Formula & Space group & Method & Remark & Highest-frequency Γ mode without LO–TO splitting [1/cm] \\
\hline
SnInSc$_{4}$C$_{2}$ & No. 187 & SevenNet-0 (machine-learned potential) & without LO-TO splitting & 437 \\